single-layer SnS-type SnGeTe2 with upper Ge/Te and lower Sn/Te atoms (uniform polarization reversal at fixed lattice, s is the path length over all atoms) was studied in r2SCAN+rVV10 (remark: not checked against measurements), where its energy at s = 0.08 Å relative to the initial state equals 10.4 meV per 4-atom cell, its energy at s = 0.18 Å relative to the initial state equals 36.9 meV per 4-atom cell, its energy at s = 0.27 Å relative to the initial state equals 64.0 meV per 4-atom cell, its energy at s = 0.38 Å relative to the initial state equals 85.2 meV per 4-atom cell and its energy at s = 0.48 Å relative to the initial state equals 90.7 meV per 4-atom cell.